formula  case  method  remark  nuclear quadrupole coupling constant C_Q of ⁷¹Ga [MHz]  EFG asymmetry parameter η
low-density amorphous structure of InGaZnO4 at 5.53 grams per cubic centimetre  Ga atom (bonded to 4 O; 3.70 Å from the defect) at an O vacancy holding one H (charge -1; as H on metal; the missing O was bonded to 2 In and 1 Zn; nearest metals Zn at 1.7 Å, In at 1.7 Å, In at 2.3 Å, Zn at 3.2 Å and In at 3.3 Å)  r2SCAN  such values missed their lab check; a learned potential made the glass; metals trap two of the electrons, and in HSE06 such forms are almost never as stable as charge +1  -17.6  0.87